DFT results

## PtSeO₄ [Cmcm, No. 63], under 2.5 GPa
DFT-PBEsol results
remark: doubtful: the gap is so narrow that the bands may be inverted
electron effective mass: 0.50 m0